DFT results

Formula & Space group & Case & Functional & Remark & Result \\
\hline
Bi₂AgRuO₆ & R3 & neutral H at an interstitial site (Hᵢ), 30-atom supercell & GGA-PBEsol & doubtful: the moment doesn't fit the electron count, so bands are partly filled on this k-mesh & mean density of states in a window of roughly ±0.4 eV centred on E_F 0.368 states/eV per atom; spin polarization P close to the Fermi level -12.77 %; total spin magnetic moment of the cell 2.614 μ_B; maximum site-projected spin moment 1.182 μ_B \\
MnPdCu4 & F-43m & Re substituting for Mn, 1 in 4 & r²SCAN+rVV10 & - & mean density of states in a window of roughly ±0.4 eV centred on E_F 0.448 states/eV per atom; spin polarization P close to the Fermi level -14.25 %; total spin magnetic moment of the cell 13.52 μ_B; maximum site-projected spin moment 4.267 μ_B \\
RhBa₄O₆ & I4/mmm & neutral O vacancy (V_O) (next to 6 Ba), 33-atom supercell & AM05 & - & mean density of states in a window of roughly ±0.4 eV centred on E_F 0.360 states/eV per atom \\
In₅Rh & Pmma & Pb atom occupying an In lattice site (Pb_In) (site 2 of 4), 1/20 substitution & r²SCAN+SOC & - & mean density of states in a window of roughly ±0.4 eV centred on E_F 0.340 states/eV per atom \\
D03 Fe3Ga & Fm-3m & Co substituting for Fe (next to 8 Fe), 1 in 24 & r²SCAN+rVV10 & - & mean density of states in a window of roughly ±0.4 eV centred on E_F 0.742 states/eV per atom; spin polarization P close to the Fermi level -55.28 %; total spin magnetic moment of the cell 60.2 μ_B; maximum site-projected spin moment 2.720 μ_B \\
BiInPt₅ & P4/mmm & neutral In vacancy (V_In), 28-atom supercell & HSE & - & mean density of states in a window of roughly ±0.4 eV centred on E_F 0.338 states/eV per atom \\
TiNbV4 & F-43m & Ta substituting for Nb, 1 in 4 & v2-sregTM & - & mean density of states in a window of roughly ±0.4 eV centred on E_F 1.709 states/eV per atom \\
NiFe₃Zr₂ & R3̄m & neutral antisite Fe on the Ni sublattice (Fe_Ni), 24-atom supercell & GGA-PBEsol & not the ground state & mean density of states in a window of roughly ±0.4 eV centred on E_F 1.090 states/eV per atom; spin polarization P close to the Fermi level -16.49 %; maximum site-projected spin moment 1.558 μ_B \\
CuPt₂Mo₄Nb & P4̄m2 & neutral antisite Nb on the Pt sublattice (Nb_Pt), 32-atom supercell & r²SCAN+SOC & - & mean density of states in a window of roughly ±0.4 eV centred on E_F 0.714 states/eV per atom \\
Hf2TaS4Se2 & P-1 & Cl substituting for Se, 1 in 8 & r²SCAN & - & mean density of states in a window of roughly ±0.4 eV centred on E_F 0.285 states/eV per atom \\
Pd₂YbSi₂ & I4/mmm & - & MS-B86bl & - & mean density of states in a window of roughly ±0.4 eV centred on E_F 0.509 states/eV per atom \\
ZrPdF₆ & R3̄ & - & GGA-PBEsol & - & mean density of states in a window of roughly ±0.4 eV centred on E_F 0.611 states/eV per atom \\
Ba3Au2Zn2P4 & P-3m1 & - & HSE & - & mean density of states in a window of roughly ±0.4 eV centred on E_F 0.104 states/eV per atom \\
Sc₂Ba₃O₇ & I4/mmm & neutral Ba vacancy (V_Ba) (12-fold site), 24-atom supercell & r²SCAN & - & mean density of states in a window of roughly ±0.4 eV centred on E_F 1.146 states/eV per atom \\
CoPtNi2 & P4/mmm & neutral Ni vacancy, 32-atom cell & r²SCAN & - & mean density of states in a window of roughly ±0.4 eV centred on E_F 0.896 states/eV per atom; spin polarization P close to the Fermi level -70.45 %; total spin magnetic moment of the cell 32.13 μ_B; maximum site-projected spin moment 2.212 μ_B \\
CdMg₅YLa & P4/mmm & - & r²SCAN & - & mean density of states in a window of roughly ±0.4 eV centred on E_F 0.416 states/eV per atom; Hill shear modulus 28.28 GPa; isotropic Young's modulus in the Voigt–Reuss–Hill (VRH) scheme 69.34 GPa; stiffness matrix element C11 86.77 GPa; stiffness matrix element C12 9.31 GPa; stiffness matrix element C13 30.66 GPa \\
In₄MgLiSr₆ & C2/m & - & r²SCAN+D3(BJ) & - & mean density of states in a window of roughly ±0.4 eV centred on E_F 0.661 states/eV per atom \\
SnTe₂ & I4/mmm & Bi atom occupying a Sn lattice site (Bi_Sn), 1/10 substitution & r²SCAN+rVV10 & - & mean density of states in a window of roughly ±0.4 eV centred on E_F 0.513 states/eV per atom \\
AlB2-type UB₂ & - & Nb atom occupying a U lattice site (Nb_U), 1/12 substitution & r²SCAN & - & mean density of states in a window of roughly ±0.4 eV centred on E_F 0.855 states/eV per atom \\
Al₄NiRh₂Ru & Amm2 & Co atom occupying a Ni lattice site (Co_Ni), 1/4 substitution & r²SCAN & - & mean density of states in a window of roughly ±0.4 eV centred on E_F 0.253 states/eV per atom \\
Ga₂Pu & Fd3̄m & - & HSE & - & mean density of states in a window of roughly ±0.4 eV centred on E_F 0.659 states/eV per atom; spin polarization P close to the Fermi level 54.68 %; maximum site-projected spin moment 5.240 μ_B \\
Ba3Pt7Cu2 & R-3m & neutral Pt vacancy (7-fold site), 36-atom cell & GGA-PBEsol & - & mean density of states in a window of roughly ±0.4 eV centred on E_F 0.441 states/eV per atom \\
Nb3VMo2Al2 & C2 & - & r²SCAN & - & mean density of states in a window of roughly ±0.4 eV centred on E_F 1.046 states/eV per atom; ΔH_mix relative to V₂MoAl (Ama2) and Nb₂MoAl (Ama2) 15.18 meV/atom \\
ZnAg₃La₄ & P4/mmm & Au atom occupying a Zn lattice site (Au_Zn), 1/4 substitution & mBEEF & - & mean density of states in a window of roughly ±0.4 eV centred on E_F 0.890 states/eV per atom \\
CrGeO₄ & I4₁md & - & LDA & - & mean density of states in a window of roughly ±0.4 eV centred on E_F 0.210 states/eV per atom; spin polarization P close to the Fermi level 99.66 %; maximum site-projected spin moment 2.165 μ_B \\
Fe₂B₂O₅ & P1̄ & neutral O vacancy (V_O) (site 5 of 5), 36-atom supercell & r²SCAN & - & mean density of states in a window of roughly ±0.4 eV centred on E_F 0.190 states/eV per atom; spin polarization P close to the Fermi level -100 %; total spin magnetic moment of the cell 32 μ_B; maximum site-projected spin moment 3.694 μ_B \\
Ga₃InAu₄Sr₂ & P4̄m2 & neutral Au vacancy (V_Au) (site 3 of 3), 30-atom supercell & GGA-PBEsol & - & mean density of states in a window of roughly ±0.4 eV centred on E_F 0.461 states/eV per atom \\
Sc3Ag4Ge2 & P31m & neutral Ag interstitial, 27-atom cell & HSE & - & mean density of states in a window of roughly ±0.4 eV centred on E_F 0.304 states/eV per atom \\
InNi₂Sc & Fm3̄m & - & HSE & - & mean density of states in a window of roughly ±0.4 eV centred on E_F 0.463 states/eV per atom \\
MoVNbSi & Ama2 & - & optB88-vdW & - & mean density of states in a window of roughly ±0.4 eV centred on E_F 0.782 states/eV per atom \\
SnNbTe₂SSe & Pm & - & rVV10 & - & mean density of states in a window of roughly ±0.4 eV centred on E_F 0.430 states/eV per atom; ΔH_mix relative to NbSnS₃Se (Pm) and NbSnTe₃Se (Pm) 5.934 meV/atom \\
MgRh2Pt & P4/mmm & neutral Rh vacancy, 32-atom cell & r²SCAN & - & mean density of states in a window of roughly ±0.4 eV centred on E_F 0.809 states/eV per atom \\